First-principles data

GGA-PBE gives titania (TiO2) [P4_2/nmc] an average high-frequency dielectric constant of 7.861, a long-wavelength index of refraction (isotropic average) of 2.804 and a double refraction (ne − no) of -0.479. In experiments on TiO2 (anatase, I41/amd), the refractive index is 2.55 (visible). In experiments on TiO2 (rutile, P42/mnm), the electronic permittivity is 7.3 (square of refractive index) and the size of the birefringence is 0.287 (visible).
LDA predicts that ordered K0.5Na0.5HS [Pm] has an average high-frequency dielectric constant of 3.091 and a long-wavelength index of refraction (isotropic average) of 1.758.
GGA-PBEsol gives defect chalcopyrite HgAl2Se4 [I-4] (-3% biaxial strain in the (110) plane) (remark: doubtful) an average high-frequency dielectric constant of 7.732 and a long-wavelength index of refraction (isotropic average) of 2.781.
GGA-PBE gives wurtzite tin carbide (+0.75% biaxial strain parallel to (0001)) (remark: doubtful) an average high-frequency dielectric constant of 10.57.
LDA predicts that strontium sulphide (SrS) [Fm-3m] (lattice parameters set to CaS values) has an average high-frequency dielectric constant of 5.524, a long-wavelength index of refraction (isotropic average) of 2.350 and a double refraction (ne − no) of 0.000. In experiments on unstrained SrS (B1, Fm-3m), the refractive index is 2.107 (at 589 nm). In experiments on unstrained SrS (rock-salt, Fm-3m), the electronic permittivity is 4.4.
AM05 predicts that InAl2N3 [P63mc] has an average high-frequency dielectric constant of 5.573 and a long-wavelength index of refraction (isotropic average) of 2.361.
GGA-PBEsol gives ordered Ga0.25Al0.75P0.5As0.5 [Pm] (+2.4% [001] uniaxial strain, lateral dimensions fixed) (remark: doubtful) an average high-frequency dielectric constant of 9.802 and a long-wavelength index of refraction (isotropic average) of 3.131.
GGA-PBEsol gives strontium magnesium nitride (SrMg2N2) [P-3m1] (-2.4% biaxial strain parallel to (0001)) an average high-frequency dielectric constant of 6.211 and a long-wavelength index of refraction (isotropic average) of 2.492.
GGA-PBEsol predicts that silver hydrogen fluoride (AgHF2) [R-3m] (lattice parameters set to NaHF2 values) (remark: doubtful) has an average high-frequency dielectric constant of 2.696.
r²SCAN gives zinc-blende ZnS an average high-frequency dielectric constant of 5.430, a long-wavelength index of refraction (isotropic average) of 2.330 and a double refraction (ne − no) of 0.000. Measurements on it find an electronic permittivity of 5.2 (sphalerite) and a refractive index of 2.37 (sphalerite, at 589 nm, mineral). Measurements on ZnS (wurtzite, P63mc) find a size of the birefringence of 0.004 (single crystal, at 1400 nm).
GGA-PBEsol predicts that magnesium zinc oxide (MgZn2O3) [P3m1] (at 8 GPa) (remark: doubtful) has an average high-frequency dielectric constant of 4.220 and a long-wavelength index of refraction (isotropic average) of 2.054.
GGA-PBE predicts that ordered Cd0.5Zn0.5Te [P-4m2] (remark: doubtful) has an average high-frequency dielectric constant of 9.613 and a long-wavelength index of refraction (isotropic average) of 3.100.
GGA-PBE predicts that table salt (NaCl) [P6_3/mmc] (input structure: wurtzite (B4)) has an average high-frequency dielectric constant of 2.177, a long-wavelength index of refraction (isotropic average) of 1.476 and a double refraction (ne − no) of 0.030. When NaCl (cubic, Fm-3m) is measured, the electronic permittivity is 2.25. When NaCl (phase not stated) is measured, the refractive index is 1.544 (at 530 nm, 298 K, wavelength approximate).
GGA-PBEsol predicts that Rb2AgInCl6 double perovskite (lattice parameters set to Cs2AgInCl6 values) (remark: doubtful) has an average high-frequency dielectric constant of 3.795 and a long-wavelength index of refraction (isotropic average) of 1.948.
GGA-PBEsol predicts that barium scandium tantalum oxide (Ba2ScTaO6) [P4/mmm] (-3.6% biaxial strain parallel to (001)) (remark: doubtful) has an average high-frequency dielectric constant of 5.115 and a long-wavelength index of refraction (isotropic average) of 2.262.
LDA predicts that alpha-CsCl [Pm-3m] (at 1 GPa) has an average high-frequency dielectric constant of 3.253, a long-wavelength index of refraction (isotropic average) of 1.804 and a double refraction (ne − no) of 0.000. In experiments on CsCl (CsCl type, Pm-3m) at ambient pressure, the electronic permittivity is 2.6 (infrared reflectivity oscillator fit). In experiments on CsCl (Pm-3m) at ambient pressure, the refractive index is 1.6418 (at 589 nm).
GGA-PBEsol gives C1 O2 Ti2 [I-4m2] (at 3 GPa) (remark: doubtful) an average high-frequency dielectric constant of 9.320.
GGA-PBEsol predicts that As1 Br1 Ca1 Mg1 [Pmm2] (lattice parameters set to CaMgAsI values) (remark: doubtful: differences from other cells or methods may come from unequal k-meshes, smearings or other settings) has an average high-frequency dielectric constant of 5.164 and a long-wavelength index of refraction (isotropic average) of 2.272.
GGA-PBE gives lithium palladium selenide (Li2PdSe2) [Immm] (remark: doubtful) an average high-frequency dielectric constant of 9.371 and a long-wavelength index of refraction (isotropic average) of 3.061.
GGA-PBE gives cesium sodium yttrium chloride (Cs2NaYCl6) [Fm-3m] an average high-frequency dielectric constant of 2.693, a long-wavelength index of refraction (isotropic average) of 1.641 and a double refraction (ne − no) of 0.000.
GGA-PBEsol predicts that ordered Sn0.5GeSi1.5N4 [C2/m] (+3.6% [100] uniaxial strain, lateral dimensions fixed) (remark: doubtful) has an average high-frequency dielectric constant of 6.530.
GGA-PBE predicts that ordered Sc0.75In0.25N [Pm-3m] (remark: doubtful) has an average high-frequency dielectric constant of 11.91 and a long-wavelength index of refraction (isotropic average) of 3.452.
GGA-PBEsol gives InGaZnO4 [R3m] (-1.2% biaxial strain in the (0001) plane) (remark: doubtful) an average high-frequency dielectric constant of 4.545 and a long-wavelength index of refraction (isotropic average) of 2.132. In experiments on unstrained InGaZnO4 (phase not stated), the electronic permittivity is 3.6.
GGA-PBE gives aluminium phosphide (AlP) [F-43m] (lattice parameters set to AlAs values) an average high-frequency dielectric constant of 8.558, a long-wavelength index of refraction (isotropic average) of 2.925 and a double refraction (ne − no) of 0.000. Measurements on unstrained AlP (F-43m) find an electronic permittivity of 7.54 and a refractive index of 3.03 (near the band gap wavelength).